Computed values

CSe2 (Pbcn) (at 2 GPa) was studied in HSE06+D3, where its enthalpy relative to the P42/mnm phase equals -15.46 meV atom⁻¹.